First-principles data

## a-Ta<sub>2</sub>O<sub>5</sub> between two TiN(001) contacts, Ta atom (bonded to 5 O at 1.88 to 2.19 Å; 3.4 Å into the amorphous Ta2O5 from the electrode's outer plane) in a stack
r²SCAN ΔSCF results
remark: atoms' shifts narrowly missed their lab check; one small model of the interface; a final state screened by an electron from the metal, up to 1 eV under the poorly screened one; the oxide's binding energies are probably too high
ΔE<sub>B</sub>(Ta 4f) relative to TaF<sub>5</sub> vapor (solid referred to the Fermi level, vapor to the vacuum level): -10.10 eV

## GaN, substitutional Cu impurity at the Ga site, -1 charge state with 1 unpaired e⁻
HSE06 (partly with r²SCAN force constants) + T-matrix results
remark: not checked against measurements; the defect's scattering is probably a little low; a charged defect's resonance can depend on the cell's size; leaves out scattering by the defect's spin or reorientation
lowest phonon scattering resonance frequency (sharp or broad) from phase-shift analysis: 2.9 THz

## amorphous Ga-Zn-O with Ga:Zn = 2:1, O atom (bonded to 3 Ga and 1 Zn; 3.59 Å from the defect) at an O vacancy (charge +2; the missing O was bonded to 3 Ga; nearest metals Ga at 2.7 Å, Ga at 2.7 Å, Ga at 3.3 Å, Zn at 3.3 Å and Ga at 3.3 Å)
LAK on r²SCAN geometries results
remark: such values missed their lab check; a learned potential made the glass
¹⁷O C_Q: 4.37 MHz

## amorphous In-Zn-O with In:Zn = 1:2, O atom (bonded to 4 Zn; to 3 Zn without the defect; 3.94 Å from the defect) at an O vacancy with one H 4.2 Å away (charge -1; as H on metal; the missing O was bonded to 2 In and 2 Zn; the metals nearest to the vacant site are In at 1.6 Å, Zn at 2.0 Å, Zn at 2.5 Å, In at 3.1 Å and Zn at 3.3 Å)
HSE06 on r²SCAN geometries results
remark: such values missed their lab check; a learned potential made the glass; it may ionize in a larger cell; metals trap two of the electrons, and in HSE06 such forms are almost never as stable as charge +1
¹⁷O C_Q: 3.56 MHz

## TiN(111), with a full layer of NH in the places of the next N, N atom (in C6H18N3Ti; bonded to 2 C and Ti; accepting an H bond from N; one of 2 alike) of the adsorbed product of the step N-Ti(NEtMe)3* + NH3 → N-Ti(NH2)(NEtMe)2* + HNEtMe (earlier: Ti(NEtMe)4 binds at N-H and loses NEtMe as HNEtMe), coverage 1.08 per nm²
PBEsol ΔSCF on r²SCAN+rVV10 geometries results
remark: not checked against measurements; an idealized termination; the product may have lower forms; the hole is probably overscreened in this small cell
core-level N 1s binding-energy shift (relative to N bonded to 2 C and Ti in gaseous Ti(NEtMe)4, after adding the adsorbate-free surface's work function): -2.23 eV

## K-doped polar orthorhombic HfO<sub>2</sub> (Pca2₁) with K on 6.25% of cation sites and charge-compensating vacancies on 4.69% of O sites, cell and ions relaxed to zero stress, single Hf<sub>30</sub>K<sub>2</sub>O<sub>61</sub> SQS cell
r²SCAN+rVV10 results
remark: the polar phase is strongly distorted
volume/cation: 33.44 Å3
mean anion polar displacement (fluorite reference): 0.251 Å

## gas-phase proton-transfer reaction SiHCl<sub>3</sub> + (CH<sub>3</sub>)<sub>3</sub>CNH<sub>2</sub> → SiHCl<sub>2</sub>NHC(CH<sub>3</sub>)<sub>3</sub> + HCl
ωB97X-D3(BJ) results
reaction entropy ΔS<sub>r</sub> (298 K, 1 bar): -21.9 J/(mol K)
reaction zero-point energy change ΔE<sub>ZPE</sub>: -10.9 kJ mol⁻¹

## reaction Ti(CH3CH(CH3)O)* → Ti(CH3C(CH3)O)* + H* on Si/Ti-terminated C54-TiSi2(131) (axes a < b < c)
harmonic transition-state theory on r²SCAN+rVV10//rev-vdW-DF2 results
remark: the same calculation in rev-vdW-DF2 missed its lab check on barriers
log10 k<sub>fwd</sub> (s⁻¹) at 200 °C: 3.7
log10 k<sub>fwd</sub> (s⁻¹) at 300 °C: 5.3
log10 k<sub>fwd</sub> (s⁻¹) at 400 °C: 6.4
log10 of the reverse rate coefficient in s⁻¹ per surface site at 300 °C, for unit coverages of the reacting species: 7.2

## 2H-WSe<sub>2</sub>, P–Mo defect pair (P<sub>Se</sub>–Mo<sub>W</sub>), 2H polytype, at the measured lattice, charge -1, atom: Se with 1 Mo at 2.52 Å and 2 W at 2.52 Å, 2.5 Å from the defect
PBEsol ΔSCF on r²SCAN geometries results
remark: such values missed their lab check, which had only other elements
ΔBE(Se 3d) vs. defect-free bulk: -0.46 eV

## amorphous In-Ga-Zn oxide (In:Ga:Zn = 3:1:2), In atom (bonded to 5 O; 2.77 Å from the defect) at interstitial H (charge -1; as a hydroxyl; nearest metals Ga at 2.3 Å, In at 2.6 Å, In at 2.8 Å, In at 2.8 Å and Ga at 3.0 Å)
LAK on r²SCAN geometries results
remark: such values missed their lab check, which had only other elements; a learned potential made the glass; it may ionize in a larger cell; metals trap two of the electrons, and in HSE06 such forms are almost never as stable as charge +1
quadrupole coupling constant C_Q of ¹¹⁵In: 106 MHz

## gas-phase ligand-exchange reaction MoO<sub>2</sub>(CH<sub>3</sub>)Br + Al(CH<sub>3</sub>)<sub>3</sub> → MoO<sub>2</sub>(CH<sub>3</sub>)<sub>2</sub> + Al(CH<sub>3</sub>)<sub>2</sub>Br
ωB97X-D3(BJ) results
reaction entropy ΔS<sub>r</sub> (298 K, 1 bar): 2.0 J/(mol K)
reaction zero-point energy change ΔE<sub>ZPE</sub>: 0.6 kJ mol⁻¹

## Ga vacancy near the interface of coherently strained Al<sub>0.25</sub>Ga<sub>0.75</sub>N on GaN(0001), 1.0 Å deep in GaN from interface 1, the Ga-polar (0001) face of GaN in contact with Al<sub>0.25</sub>Ga<sub>0.75</sub>N, 4-fold N coordinated
HSE06 results
remark: one site in one model; a metastable level; a broken-symmetry spin state; this method missed its lab check
defect transition level above the valence band of GaN for charge +1 → 0, without lattice relaxation after the transition: 1.06 eV
structural relaxation energy after vertical charging, q = +1 to q = 0: 0.36 eV
defect transition level above the valence band of GaN for charge 0 → +1, without lattice relaxation after the transition: 0.29 eV
structural relaxation energy after vertical charging, q = 0 to q = +1: 0.41 eV
configuration coordinate displacement ΔQ for the +1/0 transition: 1.6 amu^½ Å

## Si diffusion along the Σ7 (321)[-111] symmetric tilt grain boundary in fcc Al
PBEsol results
remark: the same calculation in r2SCAN missed its lab check
relative energy of substitutional Si, referenced to the most stable Si state there: 0.00 eV
energy of substitutional Si paired with an Al-site vacancy, relative to the lowest-energy Si state there: 0.34 eV
energy of interstitial or interstitialcy Si above the most favourable Si configuration there: 0.19 eV

## ordered Hf<sub>0.5</sub>Zr<sub>0.5</sub>O<sub>2</sub> (Pc), N–Al defect pair (N<sub>O</sub>–Al<sub>Zr</sub>), polar orthorhombic phase, Hf and Zr in alternate (001) planes, charge +3, spin 1/2, on the O site with 1 Hf and 2 Zr at a mean 2.11 Å, about C1 symmetry, nucleus: O with 1 N at 1.35 Å and 2 Hf at 2.22 to 2.30 Å, 1.35 Å from the atom with the most spin
r²SCAN on HSE06 geometries results
¹⁷O C<sub>Q</sub>: -13.0 MHz
atomic spin population (Voronoi partitioning): 0.124 electrons

## rock-salt ZrN (Fm-3m), vacancy–Cu defect pair (V<sub>Zr</sub>–Cu<sub>Zr</sub>), ground-state configuration along the migration path
r2SCAN results
remark: not checked against measurements
trace of the relaxation volume tensor: -1.1 Å3

## β-Si3N4(0001) with 6.0 NH2 and 6.0 NH per nm², band of the skeletal bend at C bonded to three C and Ru (mixed with the C-C stretch of CH2 bonded to two C; antisymmetric Ru-C stretch of CH bonded to two C and Ru; the lower in wavenumber of 2 such; one mode per cell) at the reacting site after the step N-H* + Ru(EtCp)(dmpd) → N-Ru(EtCp)* + Hdmpd (dmpd = 2,4-dimethylpentadienyl), 1.5 nm² cell
r²SCAN+rVV10 results
remark: not checked against measurements; the product may have lower forms
out-of-plane IR intensity per cell: 0.3 km/mol

## GaP, substitutional Si impurity at the P site, charge 0, spin 1/2, about Cs symmetry, nucleus: Ga with 1 Si at 2.36 Å and 3 P at 2.36 to 2.38 Å, 2.36 Å from the atom with the most spin
PBEsol on HSE06 geometries results
remark: probably depends on the cell's size; sensitive to the k-mesh; rough, as it's sensitive to the k-mesh; the isotropic part lacks core polarization
A<sub>iso</sub>(⁶⁹Ga): -21.2 MHz
dipolar hyperfine coupling T(⁶⁹Ga) (A∥ = A<sub>iso</sub> + 2T): -0.71 MHz

## YF<sub>3</sub> (010), reaction Y* + 3 F* + 2 HI(g) → Y vacancy + YFI2(g) + 2 HF(g) at a top Y atom (originally bonded to 8 F), 1.66 nm² surface cell
ωB97M-V//r²SCAN+rVV10 results
remark: r2SCAN+rVV10 missed its lab check on which materials etch
overall reaction energy, normalized per atom removed: 6.78 eV

## Ta<sub>5</sub>N<sub>6</sub> (P6<sub>3</sub>/mcm), substitutional Pt impurity at the N site
r2SCAN results
remark: not checked against measurements; the ideal crystal is unstable in this method
defect formation energy of dissolved Pt, chemical potentials set by bulk Pt and N<sub>2</sub>: 4.12 eV

## antipolar o-ZrO<sub>2</sub> (Pbca) with 6.25% La cation substitution compensated by 1.56% vacancies on the O sublattice, Zr<sub>30</sub>La<sub>2</sub>O<sub>63</sub> SQS supercell, one configuration, matched to the polar phase's (001) plane at -2% biaxial strain, own lowest-energy orientation
LDA results
remark: not checked against measurements
shortest lattice parameter of the pseudocubic cell: 4.941 Å
intermediate axis length of the pseudocubic unit cell: 5.134 Å
longest pseudocubic lattice constant: 5.247 Å

## amorphous In-Zn-O with In:Zn = 2:1, In atom (bonded to 6 O; 3.76 Å from the defect) at an O vacancy (charge 0; the missing O was bonded to 3 In; nearest metals In at 1.7 Å, In at 2.3 Å, In at 2.5 Å, In at 3.0 Å and In at 3.2 Å)
r2SCAN results
remark: not checked against measurements; a learned potential made the glass; the structure isn't a minimum in HSE06; with the core hole its sign may differ
initial-state In 1s core-level shift (CLS) from the mean In binding energy in the defect-free film: -0.37 eV
initial-state In 1s core-level binding energy shift relative to the same atom in the defect-free structure: -0.16 eV

## corundum (Al<sub>2</sub>O<sub>3</sub>), Zr–Mg defect pair (Zr<sub>Al</sub>–Mg<sub>Al</sub>), charge -1, spin 1/2, about C1 symmetry, nucleus: Zr with 6 O at 1.97 to 2.21 Å, part of the defect and with the most spin
PBEsol on HSE06 geometries results
remark: not checked against measurements
⁹¹Zr quadrupole coupling constant C<sub>Q</sub>: -43.9 MHz

## SiO<sub>2</sub> on Si<sub>0.5</sub>Ge<sub>0.5</sub>(001) biaxially strained to the Si lattice constant, Si atom (bonded to 3 O at 1.61 to 1.64 Å and 1 Si at 2.41 Å; 1.2 Å from the defect's centre; 3.3 Å into the amorphous SiO2 from the interface) at an O vacancy (charge 0; 2.7 Å into the amorphous SiO2 from the interface) in a stack
PBEsol ΔSCF on HSE06 geometries results
remark: atoms' shifts narrowly missed their lab check; one small model of the interface; the alloy is an ordered stand-in; the frozen core made Si's shifts 12% too large in test molecules
Si 2p CLS vs. the same atom with the defect absent: -0.69 eV
initial-state Si 2p binding energy shift relative to the same atom in the defect-free structure: -0.13 eV
final-state component of the Si 2p CLS vs. the same atom in the defect-free cell: -0.56 eV

## a-In–Ga–Zn–O with cation ratio In:Ga:Zn = 3:1:1, Ga atom (bonded to 4 O; 3.31 Å from the defect) at an O vacancy holding two H (charge +2; as one H on metal and a hydroxyl; the missing O was bonded to 2 In and 1 Ga; nearest metals Ga at 1.7 Å, In at 2.3 Å, In at 2.9 Å, In at 3.3 Å and Zn at 3.4 Å)
r2SCAN results
remark: such values missed their lab check; a learned potential made the glass; includes a lasting rearrangement of the glass
⁷¹Ga quadrupolar coupling constant C_Q: -16.6 MHz
electric-field-gradient (EFG) asymmetry η: 0.60